Compound  Space group  Theory  Average Bader volume per C atom [Å^3]  Average Bader volume per H atom [Å^3]  Average Bader volume per P atom [Å^3]  Average Bader volume per N atom [Å^3]
C19H15N2P  P-1  r2SCAN+rVV10  11.3  6.4  17.7  18.5